DFT results

Calculations on β-MoSi2 (P6222) with mBJ (remark: doubtful: the gap is so narrow that the bands may be crossed or inverted) yield a theoretical band gap of 0.10 eV.